Simulation summary

| Formula | Space group | Case | Theory | Remark | Result | observed |
|---|---|---|---|---|---|---|
| beta-MnO2 | P42/mnm | (100) face, t_film = 4.5 Å | PW91 | not the ground state | electron affinity (EA) 6.50 eV | MnO2 (β, P42/mnm): electron affinity = 5.29 eV (pyrolytic, n-type, high vacuum after heat treatment) |
| alpha-Ti | P63/mmc | Mo on a lattice site (Mo_Ti), sublattice concentration 1/36 | DFT-PBE | - | DOS within ~0.4 eV of EF 1.303 states/eV per atom | - |
| RuRh intermetallic | R-3m | - | MACE-MPA-0 (machine-learned potential) | - | ΔHf 0.07 eV/atom | - |
| CaCdS2O8 | Amm2 | - | PET-OMAD-S (machine-learned potential) | - | mean atomic volume 12.4 Å^3/atom | - |
| costibite CoSbS | Pmn21 | (100) surface, 3.6 Å film | DFT (r2SCAN) | doubtful: it includes the strain energy of another functional's geometry | γ_surf 0.83 J m-2 | - |
| tantalum tungsten carbide (Ta4WC5) | C2/m | - | DFT-PBEsol | - | mean atomic volume 10.8 Å^3/atom | - |
| gold antimonide (Au5Sb) | R32 | Bi-for-Sb substitution (Bi_Sb), sublattice concentration 1/4 | DFT-PBEsol | - | energy of substitution 0.13 eV | - |
| In2O3 | C2/m | (100) surface, 11.6 Å film | r2SCAN+D3(BJ) | - | ionization potential (IP) 6.54 eV | In2O3 (Ia-3): ionisation energy = 8.15 eV |
| rock-salt HfC | Fm-3m | (001) face, t_film = 20.7 Å | PET-OMAD-S (machine-learned potential) | - | γ_surf 1.91 J m-2 | HfC (phase not stated): mean surface energy = 1.825 J/m² (1773 K, multiphase equilibrium) |
| rutile-type CaBr2 | P42/mnm | (001) surface, 8.8 Å film | DFT (r2SCAN) | - | calculated energy band gap 5.05 eV | - |
| sinoite (Si2N2O) | - | (110) face, t_film = 9.4 Å | HSE06@PBE | - | electron affinity (EA) 2.47 eV | - |
| gallium phosphide (GaP) | - | - | GW (G0W0@PBE) | - | calculated energy band gap 1.98 eV | band gap = 2.26 eV (approximate) |
| silver phosphide (AgP2) | P21/c | (001) face, t_film = 10.7 Å | SevenNet-l3i5 (machine-learned potential) | - | γ_surf 0.65 J m-2 | - |
| indium gallium nitride (InGa2N3) | Imm2 | (010) face, t_film = 10.0 Å | HSE06@PBE | - | calculated minimum direct band gap 1.802 eV | - |
| indium gallium nitride (In3GaN4) | P-43m | - | hybrid DFT (HSE06) | - | calculated energy band gap 1.00 eV | - |
| tantalum niobium oxide (TaNbO5) | Pmm2 | Hf-for-Nb substitution (Hf_Nb) (site 1 of 2), sublattice concentration 1/4 | DFT-PBE | - | lattice parameter a 3.869 Å; unit cell dimension b 7.469 Å; c lattice constant 6.284 Å; mean distance between the dopant and its 5 nearest neighbours 2.073 Å; lattice volume change on a per-atom basis 1.482 % | - |
| strontium vanadium nitride (SrVN2) | P21/c | (010) face, t_film = 3.7 Å | DFT-PBE | - | vacuum work function 1.56 eV | - |
| ScInAlBP4 | Cm | - | PET-OMat-S (machine-learned potential) | - | ΔHf -0.31 eV/atom | - |
| cadmium telluride (CdTe) | - | (110) slab, ~12 Å thick, outermost Te replaced by Se | DFT-PBE | - | ionization potential (IP) 5.41 eV | - |
| magnesium zinc oxide (MgZnO2) | R-3m | neutral Zn vacancy (V_Zn), 52-atom cell, μi = μi(pure element) | DFT (r2SCAN) | doubtful | formation enthalpy 5.58 eV | - |
| Ta3Mo2 intermetallic | Fmmm | (010) face, t_film = 9.2 Å | DFT-PBEsol | - | mean nearest-neighbour (NN) spacing 2.720 Å; film thickness (nucleus to nucleus) 6.863 Å; closest atom–atom distance 2.685 Å | - |
| scandium yttrium indium oxide (Sc2YInO6) | R3 | - | MACE-MPA-0+D3(BJ) (machine-learned potential) | - | Hill shear modulus 69.64 GPa; Young's modulus E in the Hill approximation 182.4 GPa; highest Gamma-point phonon wavenumber of the calculated cell 602.6 cm-1; E_mix (ref. ScInO3 and ScYO3, both R32) -1.122 meV atom⁻¹; νH 0.310; polycrystalline longitudinal elastic wave velocity vl 7.067 km s⁻¹ | - |
| ZnZr2 | Fmmm | - | DFT-PBE | - | lattice parameter a 4.651 Å; unit cell dimension b 4.657 Å; c lattice constant 11.38 Å; mass density 6.681 g/cc; mean nearest-neighbour (NN) spacing 2.930 Å; avg. distance from Zn to its 12 NNs 3.051 Å | - |
| Ti2Mo2CN | I-4m2 | (100) surface, 6.3 Å film | r2SCAN+rVV10 | doubtful: it includes the strain energy of another functional's geometry | γ_surf 2.29 J m-2 | - |
| TiMoN2O2 | C2/m | - | DFT-PBEsol | - | lattice parameter a 12.69 Å; unit cell dimension b 3.722 Å; c lattice constant 6.592 Å; mass density 4.549 g/cc; mean nearest-neighbour (NN) spacing 1.846 Å; angle between the a and c axes of the conventional cell 107.1 ° | - |
| diamond cubic Si | Fd-3m | (111) surface, 6.3 Å film, hydrogen-capped | DFT (LDA) | - | surface formation energy with respect to the bulk and H2 molecules 0.111 J m-2 | - |
| rhombohedral Bi | R-3m | (0001) face, t_film = 3.9 Å | DFT (LDA) | - | calculated minimum direct band gap 0.510 eV | bulk Bi (R-3m): smallest direct gap = 0.01 eV (semimetal, gap at L point, approximate) |
| Ti2RuAl | P4/mmm | - | DFT-PBEsol | doubtful: the average over energy may be far from the value at the Fermi level itself, and can even change the other way | DOS within ~0.4 eV of EF 0.807 states/eV per atom | - |
| WMoSe4 | P-6m2 | neutral Mo vacancy, under -1.2% of biaxial strain in the (0001) plane, 24-atom cell, from the pure elements | r2SCAN+rVV10 | doubtful: it includes the strain energy of another functional's geometry | formation enthalpy 5.47 eV | - |
| WMo2 intermetallic | Cmmm | - | r2SCAN+rVV10 | - | DOS within ~0.2 eV of EF 0.466 states/eV per atom | - |
| InSbSeTe2 | R3m | - | PET-MAD-S 1.6+D3(BJ) (machine-learned potential) | - | elastic constant C44 6.51 GPa; νH 0.406 | - |
| FeCoNi intermetallic | P3m1 | - | DFT-PBE | - | lattice parameter a 2.501 Å; c lattice constant 6.204 Å | - |